When N2Na2Si in Ibam is calculated with r2SCAN, of the electrons alone, at long wavelengths, the refractive index is 1.871 and the birefringence is 0.144. When BiCl2F2Rb in P21/m is calculated with r2SCAN+rVV10, the lowest optical vibration at Γ is 26 cm⁻¹ and the highest vibration at Γ, with the longitudinal shift is 505 cm⁻¹. When MgRh4Ir4 in I4/mmm (wavelength: 633, thickness: 10) is calculated with DFT-PBEsol, the yellowness b* is 2, the chroma C* is 2, the share of sunlight that a flat surface absorbs is 23 %, the transmittance of daylight through a film 10 nm thick is 12 %, the width of the hyperbolic range of photon energy is 0.00 eV and the contrast of the reflectance between polarisations at 633 nm is 5 points. When BaTe2O5 in P2/c is calculated with DFT (r2SCAN), the density is 5.52 g/cm³, the energy above competing phases is 53 meV/atom and the cohesive energy is 4.28 eV/atom.